DFT results

Formula	Space group	System	Method	Result
AuIn15Ga16Sb32	I-4m2	-	r2SCAN+rVV10	formation energy -0.17 eV per atom
FeMoO4Cl	P4/nmm	-	r2SCAN+U+rVV10	shear modulus 19 GPa; Young's modulus 50 GPa
BeGeN2	Pca21	-	r²SCAN	shear modulus 144 GPa; Young's modulus 343 GPa
TiNiIr2(212) slab	P4/mmm	spin polarization neglected	r²SCAN	surface energy 2.85 J/m²
VCr2C2(001) slab	Cmcm	spin polarization neglected	r2SCAN+rVV10	work function 3.95 eV
Zr4BN2(31-1) slab	C2/m	-	r²SCAN	surface energy 1.66 J/m²
Ga(NO2)(NO3)4	I-4	-	r2SCAN+rVV10	density 2.51 g/cm³; energy above competing phases 6 meV/atom; cohesive energy 3.80 eV/atom
Li2SrI4	Cmmm	-	r2SCAN+rVV10	density 4.21 g/cm³; energy above competing phases 41 meV/atom; cohesive energy 3.14 eV/atom
HfNbAlC	P-3m1	-	r²SCAN	calculated band gap 0.00 eV
Cs4Ge3I10	I4/mmm	-	G₀W₀@r2SCAN (with r2SCAN's spin-orbit coupling added)	calculated least direct gap by G0W0 with spin-orbit coupling 1.07 eV; calculated excess of the least direct gap over the band gap by G0W0 with spin-orbit coupling 0.00 eV
NaCu2Al3	P6/mmm	-	r2SCAN, from the Fermi surface	mean plasma frequency 5.75 eV
ordered Ga0.5Al0.5N	P3m1	-	DD-RSH-CAM with spin-orbit coupling	calculated excess of the least direct gap over the band gap by DD-RSH-CAM 0.00 eV
CuSe3Br	Pmna	-	r2SCAN+rVV10	bulk modulus 25 GPa
calcium ferrite-type SrIn2O4	-	Ag dopant on an In site	r2SCAN, against HSE06's band edges	defect's donor level, below the conduction-band bottom 2.21 eV; defect's acceptor level, above the valence-band top 1.96 eV; defect's deepest level, from the nearer band edge 1.51 eV
BiIn11W12O48	Cmmm	-	r2SCAN+U	shear modulus 89 GPa; Young's modulus 233 GPa
wurtzite-derived Mg2SbN3	-	face: (1 1 0)	a search for surface states (r2SCAN)	calculated part of the gap that surface states fill 0.41 eV; calculated reach of filled surface states into the gap 0.08 eV; calculated reach of empty surface states into the gap 0.34 eV
Hf3Fe2Si3(010) slab	Cmcm	-	r²SCAN	adsorption energy of O by r2SCAN -1.888 eV
LiCaSb(001) slab	Pnma	-	r²SCAN	surface energy 0.72 J/m²
Mg3In2Se6	R-3m	-	DD-r2SCANH with spin-orbit coupling	excess of the least direct gap over the band gap by DD-r2SCANH 0.00 eV
In4AlAs3Se3	Pmm2	-	HSE	magnetic moment 0.00 μB per atom
Sc2GeO5	C2/c	-	r²SCAN	density 4.58 g/cm³; energy above competing phases 59 meV/atom; cohesive energy 6.33 eV/atom
NpPt2In7	I4/mmm	-	r²SCAN	density 10.27 g/cm³; energy above competing phases -19 meV/atom; cohesive energy 3.80 eV/atom; states at Fermi level 0.31 per eV per atom
TaBe3(0001) slab	R-3m	slab: large	r²SCAN	adsorption energy of O by r2SCAN -2.48 eV
Al5C3N	P6_3mc	-	r²SCAN	shear modulus 124 GPa; Young's modulus 300 GPa
AgZn3InS5	C2221	-	HSE	calculated least direct gap 2.27 eV; calculated band gap with spin-orbit coupling 2.27 eV
CaBeO2(01-12) slab	P3_121	-	r²SCAN	surface energy 1.36 J/m²
ZnNiAl4O8	F-43m	-	r²SCAN	formation energy -2.78 eV per atom
LiZn2AlSe4(110) slab	I-42m	-	r²SCAN	adsorption energy of whole H2 in r2SCAN -0.14 eV
trirutile-type LiV2F6	-	-	r²SCAN	magnetic moment 0.56 μB per atom
ordered In0.5Ga0.5O(0001) slab	R-3m	-	r2SCAN+rVV10	work function 4.05 eV
TmNiB4(211) slab	Pbam	-	r²SCAN	adsorption energy of whole H2S in r2SCAN -0.74 eV
RbAlO2	Fd-3m	-	r2SCAN+rVV10	calculated band gap 4.23 eV